trigonal CNb2Se2 in P-3m1 by HSE06+D3(BJ) → density of states within about 0.2 eV of the Fermi level 0.175 states/eV per atom
orthorhombic AuPd6Zn2 in Fmmm, (010)-oriented surface, d_slab = 10.9 Å by r²SCAN → density of states within about 0.2 eV of the Fermi level 0.543 states/eV per atom
TaSnSe4 in C2/m, sheet, 3 layers by vdW-DF-C09 → density of states within about 0.2 eV of the Fermi level 0.419 states/eV per atom
monoclinic AgBa2In2 in C2/m by GGA-PBEsol → density of states within about 0.2 eV of the Fermi level 0.618 states/eV per atom, shear modulus (Hill average) 16.11 GPa, Young's modulus (Hill average) 41.54 GPa, Poisson's ratio (Hill average) 0.289, longitudinal speed of sound in a polycrystal 2.881 km/s, transverse speed of sound in a polycrystal 1.569 km/s
tetragonal ordered Mg0.5Zn0.5La in P4/mmm by HSE → density of states within about 0.2 eV of the Fermi level 0.666 states/eV per atom, mean Fermi velocity 3.822 10⁵ m/s
Sr2Au2Al in Fdd2 by MS1 → density of states within about 0.2 eV of the Fermi level 0.620 states/eV per atom
trigonal Al6Cu3Rh in P3m1 by r²SCAN+D3(BJ) → density of states within about 0.2 eV of the Fermi level 0.163 states/eV per atom
rhombohedral Co8V5 in R-3m, (10-11)-oriented surface, d_slab = 3.9 Å by r²SCAN (remark: doubtful) → density of states within about 0.2 eV of the Fermi level 0.892 states/eV per atom, spin polarisation near the Fermi level -13.20 %, largest spin moment on one atom 1.874 μB
rhombohedral AuBa3 in R-3m, (11-20)-oriented surface, d_slab = 9.2 Å by HSE → density of states within about 0.2 eV of the Fermi level 1.111 states/eV per atom
Ca2Au2Al, (100) film, about 15 Å thick (on the ordered crystal's own axes) by vdW-DF-C09 → density of states within about 0.2 eV of the Fermi level 0.514 states/eV per atom
A15 W, (110)-oriented surface, d_slab = 4.4 Å by r²SCAN → density of states within about 0.2 eV of the Fermi level 0.950 states/eV per atom
tetragonal AsHf4Ir in P4/mcc, (101)-oriented surface, d_slab = 6.3 Å by r²SCAN+rVV10 → density of states within about 0.2 eV of the Fermi level 0.839 states/eV per atom
tetragonal RuSc2Zn2 in I4/mmm, (101)-oriented surface, d_slab = 12.6 Å by r²SCAN+SOC (remark: doubtful) → density of states within about 0.2 eV of the Fermi level 0.405 states/eV per atom
monoclinic ordered In0.6Al0.4P in C2/m by DFT-LDA → density of states within about 0.2 eV of the Fermi level 0.439 states/eV per atom
ScTi4Rh5 in P4/mmm, (110) surface, 8.4 Å film by DFT-LDA → density of states within about 0.2 eV of the Fermi level 0.810 states/eV per atom
orthorhombic BaGa2Ni in Cmcm, (001)-oriented surface, d_slab = 3.5 Å by r²SCAN+rVV10 → density of states within about 0.2 eV of the Fermi level 0.858 states/eV per atom
orthorhombic Al5GaNi6 in Cmmm, (010)-oriented surface, d_slab = 18.3 Å by HISS → density of states within about 0.2 eV of the Fermi level 0.286 states/eV per atom
Au2GaSb in I-42d, (110) surface, 8.0 Å film by r²SCAN → density of states within about 0.2 eV of the Fermi level 0.426 states/eV per atom
tetragonal InNi2Np2 in P4/mbm, (100)-oriented surface, d_slab = 7.0 Å by HSEsol (remark: not the ground state) → density of states within about 0.2 eV of the Fermi level 0.497 states/eV per atom, spin polarisation near the Fermi level -2.09 %, largest spin moment on one atom 3.665 μB
MgAu2Ga in P63/mmc, (10-10) surface, 3.8 Å film by GGA-PBEsol (remark: doubtful) → density of states within about 0.2 eV of the Fermi level 0.353 states/eV per atom
orthorhombic Co5FeMn6 in Immm, (001)-oriented surface, d_slab = 11.9 Å by GGA-PBEsol → density of states within about 0.2 eV of the Fermi level 1.075 states/eV per atom, spin polarisation near the Fermi level 43.44 %, largest spin moment on one atom 3.121 μB
monoclinic Ga2Sc3Zn7 in C2/m, (100)-oriented surface, d_slab = 12.7 Å by HSE → density of states within about 0.2 eV of the Fermi level 0.476 states/eV per atom
AgCuAl4 in P3m1, (11-20) surface, 8.5 Å film by r²SCAN (remark: doubtful) → density of states within about 0.2 eV of the Fermi level 0.300 states/eV per atom
AuNi, (001) surface slab, thickness ~14 Å, Pd replacing the outermost Au atoms by MS0 → density of states within about 0.2 eV of the Fermi level 0.538 states/eV per atom, spin polarisation near the Fermi level -35.20 %, largest spin moment on one atom 0.961 μB